{"formula": "silicon", "case": "Cu_{i}-Al_{Si} pair", "xc": "DFT (r2SCAN)", "binding energy for Al_{Si}[-1] + Cu_{i}[+1] ⇌ (Al_{Si}–Cu_{i})[0] (isolated defects minus complex) [eV]": 0.59}
{"formula": "Cr2N", "sg": "P-31m", "case": "(10-10) surface, ending in Cr2N over Cr2N and Cr2N", "xc": "DFT (r2SCAN)", "site-projected magnetic moment of the outermost Cr atoms [μB]": 2.61}
{"formula": "Mn2Ti", "sg": "No. 194", "case": "(10-10) surface plane, Mn-terminated, with 2 Ti beneath", "xc": "DFT (r2SCAN)", "workfunction [eV]": 4.07}
{"formula": "GdGa0.5Al0.5O3", "sg": "No. 62", "case": "disordered solid solution", "xc": "DFT (r2SCAN)", "average volume per atom [Å³ per atom]": 10.8}
{"formula": "CaSr3O4", "sg": "No. 65", "case": "(010) surface plane, SrCaO2-terminated, with Sr2O2 beneath and, on the other side, Sr2O2-terminated, with SrCaO2 beneath", "xc": "DFT (r2SCAN)", "γ_avg [J/m^2]": 0.64, "E − E_VBM of occupied surface states [eV]": 0.17, "E_CBM − ESS (lowest unoccupied surface state) [eV]": 0.86, "half the trace of the mean surface stress tensor (tensile positive) [N/m]": 1.7}
{"formula": "AlB2-type scandium diboride", "sg": "No. 191", "case": "Va_{B}[0] defect, boron chemical potential at its upper limit", "xc": "DFT (r2SCAN)", "formation energy E_f [eV]": 3.45}
{"formula": "Al20V2Pr", "sg": "No. 227", "case": "(100) surface plane, terminated by 2 Al, with 4 Al (out of PrAl4) and 2 Al beneath", "xc": "DFT (r2SCAN)", "workfunction [eV]": 4.55}
{"formula": "La3C3Cl2", "sg": "P21/c", "case": "(102) surface, ending in La over LaC2Cl", "xc": "DFT (r2SCAN)", "surface energy γ [J/m^2]": 0.64}
{"formula": "CuYBaTe2Se", "sg": "No. 63", "case": "H_{i} defect", "xc": "r²SCAN+rVV10 with HSE06 band edges", "number of unpaired electrons (q = +1)": 0.00, "number of unpaired electrons (q = 0)": 1, "number of unpaired electrons (q = -1)": 0.00}
{"formula": "Pb3AlZr5", "sg": "No. 193", "case": "(0001) surface plane, terminated by half a layer of Zr2Al, with Zr3Pb3 beneath", "xc": "DFT (r2SCAN)", "workfunction [eV]": 3.57}
{"formula": "AgYSrTe3", "sg": "No. 63", "case": "(001) surface plane, terminated by half a layer of SrAgTe, with Te beneath, from the bulk band edges", "xc": "r²SCAN+rVV10", "E_vac − E_VBM [eV]": 4.87}
{"formula": "CrLaSe3", "sg": "No. 62", "case": "(001) surface plane, Se-terminated, with La beneath, from the bulk band edges", "xc": "hybrid DFT (HSE06)", "electron affinity χ [eV]": 4.07}
{"formula": "L-SbOF", "sg": "Pnma", "case": "(001) surface, ending in Sb over O, from the bulk band edges", "xc": "r²SCAN+rVV10", "electron affinity χ [eV]": 1.71}
{"formula": "GaZnLa3Se7", "sg": "No. 173", "case": "F_{Se} defect, Wyckoff position 6c at (0.09, 0.57, 0.73), growth conditions giving the defect its lowest formation energy", "xc": "r²SCAN+rVV10 with HSE06 band edges", "defect formation energy of the +1 charge state for EF at the valence band edge [eV]": 0.31, "defect formation energy of the 0 charge state for EF at the valence band edge [eV]": 2.23, "defect formation energy of the -1 charge state for EF at the valence band edge [eV]": 3.35}
{"formula": "Ge8Se7S", "sg": "No. 2", "case": "N_{S} defect", "xc": "hybrid DFT (HSE06)", "remark": "further charges may be stable", "zero-phonon line (ZPL) for electron capture at q = 0 [eV]": 1.24, "lattice relaxation energy for electron capture by the 0 charge state [eV]": 0.31, "mean phonon energy ħω for electron capture at q = 0 [meV]": 36, "Huang–Rhys factor (lower bound) for electron capture in the 0 charge state": 8.6, "classical CC-diagram barrier to nonradiative electron trapping by a defect of charge 0 [eV]": 0.70, "luminescence band maximum for radiative capture of an electron by the defect with charge 0 [eV]": 0.93}
{"formula": "Zn2SrN2", "sg": "No. 164", "case": "(10-11) surface plane, Zn-terminated, with N beneath, from the bulk band edges", "xc": "DFT (r2SCAN)", "electron affinity χ [eV]": 2.10}